First-principles data

crystal  space group  case  method  remark  result
S at the Σ3 (112)[1-10] symmetric tilt grain boundary in bcc Mo  -  one solute atom per 0.73 nm²  r2SCAN  this method missed its lab check  E_seg,min (from a bulk Mo substitutional site, negative if bound) -0.66 eV
baddeleyite-type hafnium oxide  -  silicon substituting for hafnium (SiHf)  HSE06  -  lower end of the stable charge-state range -2 e
fluorine interstitial (F_i) in low-density amorphous InGaZnO4, density 4.75 g/cc  -  fluoride site at q = -1, F–Zn bond lengths 1.96, 2.15 and 2.27 Å, E_F at the CBM, referenced to ½F2  HISS  a learned potential made the glass; not checked against measurements; one site in one model  formation energy of the defect in the -1 charge state -4.09 eV
zinc selenide  F-43m, no. 216  Zn-site Co at the (111) ISF, q = 0  HSE06 on r²SCAN geometries  not checked against measurements  E_seg at the site nearest the fault plane, negative for binding 0.012 eV; minimum segregation energy among sites near the fault, negative if attractive 0.001 eV
As substituting for Si at the Σ13 (510)[001] symmetric tilt grain boundary in diamond-cubic Si  -  substituting on the most compressed Si site, charge +1, one solute atom per 1.51 nm²  r2SCAN  not checked against measurements; no finite-size charge correction  solute binding energy relative to a substitutional site in bulk Si, negative if bound -0.11 eV
amorphous In-Zn mixed oxide with a molar In-to-Zn ratio of 1:1  -  O atom (bonded to 3 In and 1 Zn; 2.94 Å from the defect) at an O vacancy (charge 0; the missing O was bonded to 3 In and 1 Zn; nearest metals Zn at 1.9 Å, In at 2.1 Å, In at 2.2 Å, In at 2.7 Å and Zn at 3.3 Å)  r2SCAN  not checked against measurements; a learned potential made the glass; the structure isn't a minimum in HSE06; it may ionize in a larger cell; with the core hole its sign may differ  O 1s binding energy shift in the initial-state approximation, relative to the O mean in the pristine film 0.27 eV; initial-state contribution to the O 1s binding energy shift, referenced to the same atom with no defect present 0.28 eV
P21/c HfO2 with 6.25% of the cations replaced by Sn  -  zero pressure, one Hf30Sn2O64 SQS  r2SCAN  not checked against measurements  calculated band-gap energy (counting any defect levels) 4.26 eV
an isolated pair of neutral C and Zr atoms  -  lowest electronic state found, relative to the separate atoms  scalar-relativistic r²SCAN  not checked against measurements  V(r = 0.4 Å) 980.3 eV; V(r = 0.45 Å) 709.3 eV; V(r = 0.5 Å) 526.4 eV; V(r = 0.6 Å) 306.2 eV
reaction RuO(cymene)* → Ru(cymene)* + O* on Ru(10-15)  -  cymene: p-cymene  harmonic transition-state theory on optB88-vdW//rev-vdW-DF2  the same calculation in rev-vdW-DF2 missed its lab check on barriers; the barrier may be far too high, as the path may not begin at the reactant's lowest pose  300 °C reverse rate constant per site at unit coverages, log10(k/s⁻¹) 3.9
B at the Σ = 9 (221)[1-10] symmetric tilt grain boundary in fcc Ir  -  interstitial occupancy, solute areal density of 1.13×10¹⁴ cm⁻²  r2SCAN  -  shortest B-Ir contact 2.09 Å; q_Bader(B solute) 0.34 e; extra boundary-normal displacement of the grains compared with the clean boundary (positive = expansion) 0.04 Å
reaction MoCl2(NH2)(g) → MoCl(NH2)(g) + Cl(g)  -  -  PBE0-D3(BJ)//ωB97X-D3(BJ)  not checked against measurements  dissociation energy at 0 K 4.19 eV
Ca5Hg3  I4/mcm, no. 140  geometry optimized at the r²SCAN level  r²SCAN + SOC + Boltzmann transport with a constant mean free path  the same calculation in r2SCAN missed its lab check  apparent charge-carrier density from the modulus of the mean Hall constant at 295 K 1.61 ×10²² cm⁻³; Hall mobility per nm of mean free path at 295 K 1.22 cm²/Vs
aluminum nitride  P6_3mc, no. 186  threading edge dislocation (TED), Burgers vector 1/3⟨11-20⟩, line along [0001], glide plane (1-100), core structure: 5/7 ring, dipole array with cores 18 Å apart  dielectric-dependent r²SCAN hybrid on r²SCAN geometries  the same calculation in HSE06 missed its lab check  E_HOMO − E_VBM(bulk), with bulk E_g = 6.64 eV 2.98 eV; E_LUMO − E_VBM(bulk) (bulk E_g = 6.64 eV) 6.35 eV
AlMe3 adsorbed on α-quartz SiO2(10-10) with 7.6 vicinal silanols per nm²  -  molecular adsorption, coverage 0.76 nm⁻²  rev-vdW-DF2//r²SCAN+rVV10  the same calculation in r2SCAN+rVV10 missed its lab check  adsorption energy with respect to half a free trimethylaluminum dimer -0.50 eV
the gas-phase dissociative ionization e⁻ + ScCl2I → ScCl2 + I⁺ + 2 e⁻  -  -  r²SCAN-D4//ωB97X-D3(BJ)  not checked against measurements; includes a large, rough spin-orbit shift  reaction threshold energy from thermochemistry at 0 K 14.19 eV
gaseous Rh(CO)4  -  name: tetracarbonylrhodium  ωB97X-D3(BJ)  -  center-to-ligand Rh-C separation 1.951 Å; minimum C-Rh-C angle 95 deg; maximum bond angle θ(C-Rh-C) 144 deg